compound, symmetry, case, theory, remark, surface energy γ [J/m^2]
ZrTiPdIn, P4mm, "(110) surface, 10.6 Å film", HSEsol, doubtful: it includes the strain energy of another functional's geometry, 1.52
Sc3Zr(11-20) surface, P-6m2, t_film = 9.8 Å, DFT-LDA, doubtful: it includes the strain energy of another functional's geometry, 1.51
pyrite-type lithium superoxide(001) surface, -, t_film = 12.0 Å, hybrid DFT (HSE06), doubtful: it includes the strain energy of another functional's geometry, -1.40
TiPtSi2(010) surface, Pmn21, t_film = 11.1 Å, DFT (PBEsol), -, 1.76